Calculated properties

Within ωB97M-V/SMD//B3LYP-D4, the third transition state in the aqueous cleavage of the Ge-Ge bond of Ge(GeH3)(SiH3)(OH)-GeH3 (a cluster model of SiGe) by HF2⁻ (3 further explicit waters, etchant at 1 mol/L, direct path with no adduct; at this point: 2 H transfers) is found to have an intrinsic atomic orbital partial charge on the central germanium atom of 0.98 e and an IAO charge on the leaving Ge of -0.28 e.

the second transition state in the aqueous cleavage of the Ge-Si bond of Ge(GeH3)(SiH3)(OH)-SiH3 (a cluster model of SiGe) by F⁻ (3 further explicit waters, etchant at 1 mol/L, direct path with no adduct; at this point: H transfer) was studied in ωB97M-V/SMD//B3LYP-D4, where its intrinsic atomic orbital partial charge on the central germanium atom equals 0.91 e and its IAO charge on the leaving Si equals -0.01 e.

the second transition state in the aqueous cleavage of the Ge-H bond of GeH(GeH3)2-H (a cluster model of germanium) by OH⁻ with N(CH3)4⁺ (3 further explicit waters, etchant at 1 mol/L, its parts already together, direct path with no adduct; at this point: H transfer) was studied in ωB97M-V/SMD//B3LYP-D4, where its intrinsic atomic orbital partial charge on the central germanium atom equals 0.55 e and its IAO charge on the leaving H equals -0.47 e.

the third transition state in the aqueous oxidation of the Ge-Si bond of GeH(SiH3)(OH)-SiH3 (a cluster model of SiGe) by H2O2 (3 further explicit waters, etchant at 1 mol/L, multistep oxidation; at this point: Ge-O forms and O-O breaks) was studied in ωB97M-V/SMD//B3LYP-D4, where its intrinsic atomic orbital partial charge on the central germanium atom equals 0.06 e, its IAO charge on the leaving Si equals 1.02 e and its forming-bond Ge–O Wiberg index equals 0.14.

the second intermediate in the aqueous oxidation of the Ge-Si bond of GeH(OH)2-SiH3 (a cluster model of SiGe) by H2O2 (3 further explicit waters, etchant at 1 mol/L, multistep oxidation; at this point: with the bond broken and nothing in its place) was studied in ωB97M-V/SMD//B3LYP-D4, where its intrinsic atomic orbital partial charge on the central germanium atom equals 0.47 e and its IAO charge on the leaving Si equals 1.02 e.

Within ωB97M-V/SMD//B3LYP-D4, intermediate 2 of the Ge(SiH3)(OH)2-SiH3 + NH2O⁻ reaction in water (Ge–Si scission, cluster model of SiGe) (3 further explicit waters, etchant at 1 mol/L, associative path; at this point: with the bond broken and a new group on the center) is found to have an intrinsic atomic orbital partial charge on the central germanium atom of 1.28 e and an IAO charge on the leaving Si of -0.28 e.

Within ωB97M-V/SMD//B3LYP-D4, the second transition state in the aqueous cleavage of the Ge-Ge bond of Ge(GeH3)F2-GeH3 (a cluster model of germanium) by HF (3 further explicit waters, etchant at 1 mol/L, direct path with no adduct; at this point: 2 H transfers) is found to have an intrinsic atomic orbital partial charge on the central germanium atom of 1.48 e and an IAO charge on the leaving Ge of -0.35 e.

the second intermediate in the aqueous cleavage of the Ge-Ge bond of Ge(GeH3)(OH)2-GeH3 (a cluster model of germanium) by water (3 further explicit waters, in pure water, associative path; at this point: with the bond broken and a new group on the center) was studied in ωB97M-V/SMD//B3LYP-D4, where its intrinsic atomic orbital partial charge on the central germanium atom equals 1.34 e and its IAO charge on the leaving Ge equals -0.39 e.

Within ωB97M-V/SMD//B3LYP-D4, the third intermediate in the aqueous oxidation of the Ge-Si bond of Ge(OH)3-SiH3 (a cluster model of SiGe) by H2O2 (3 further explicit waters, etchant at 1 mol/L, multistep oxidation; at this point: with the bond broken and nothing in its place) is found to have an intrinsic atomic orbital partial charge on the central germanium atom of 0.89 e and an IAO charge on the leaving Si of 1.04 e.

Within ωB97M-V/SMD//B3LYP-D4, the second transition state in the aqueous cleavage of the Ge-Ge bond of Ge(GeH3)(OH)2-GeH3 (a cluster model of germanium) by water (helped by F⁻) (3 further explicit waters, etchant at 1 mol/L, direct path with no adduct; at this point: H transfer) is found to have an intrinsic atomic orbital partial charge on the central germanium atom of 1.33 e and an IAO charge on the leaving Ge of -0.36 e.

the reaction intermediate for Ge–Si bond cleavage by NH2O⁻ in the SiGe cluster model GeH2(SiH3)-SiH3 in aqueous solution (3 further explicit waters, etchant at 1 mol/L, direct path with no adduct; at this point: with the bond broken and a new group on the center) was studied in ωB97M-V/SMD//B3LYP-D4, where its intrinsic atomic orbital partial charge on the central germanium atom equals 0.62 e, its IAO charge on the leaving Si equals -0.29 e and its Wiberg bond index of the newly formed Ge–O bond equals 0.66.

the intermediate in the aqueous cleavage of the Ge-Ge bond of GeH(OH)2-GeH3 (a cluster model of germanium) by water (3 further explicit waters, in pure water, direct path with no adduct; at this point: with the bond broken and a new group on the center) was studied in ωB97M-V/SMD//B3LYP-D4, where its intrinsic atomic orbital partial charge on the central germanium atom equals 1.49 e and its IAO charge on the leaving Ge equals -0.34 e.

the intermediate in the aqueous cleavage of the Ge-Ge bond of GeH2(GeH3)-GeH3 (a cluster model of germanium) by water (3 further explicit waters, in pure water, direct path with no adduct; at this point: with the bond broken and a new group on the center) was studied in ωB97M-V/SMD//B3LYP-D4, where its intrinsic atomic orbital partial charge on the central germanium atom equals 0.66 e, its IAO charge on the leaving Ge equals -0.29 e and its Wiberg bond index of the newly formed Ge–O bond equals 0.60.

the third transition state in the aqueous cleavage of the Ge-H bond of GeH(SiH3)(OH)-H (a cluster model of SiGe) by OH⁻ (3 further explicit waters, etchant at 1 mol/L, associative path; at this point: H transfer) was studied in ωB97M-V/SMD//B3LYP-D4, where its intrinsic atomic orbital partial charge on the central germanium atom equals 0.98 e and its IAO charge on the leaving H equals -0.49 e.

Within ωB97M-V/SMD//B3LYP-D4, the third saddle point along the reaction coordinate for Ge–Si cleavage by OH⁻ in water (SiGe modeled as a Ge(SiH3)(OH)2-SiH3 cluster) (3 further explicit waters, etchant at 1 mol/L, associative path; at this point: H transfer) is found to have an intrinsic atomic orbital partial charge on the central germanium atom of 1.29 e and an IAO charge on the leaving Si of -0.01 e.

Within ωB97M-V/SMD//B3LYP-D4, the third transition state in the aqueous cleavage of the Ge-Si bond of GeH(GeH3)(SiH3)-SiH3 (a cluster model of SiGe) by F⁻ (3 further explicit waters, etchant at 1 mol/L, direct path with no adduct; at this point: H transfer) is found to have an intrinsic atomic orbital partial charge on the central germanium atom of 0.54 e and an IAO charge on the leaving Si of -0.03 e.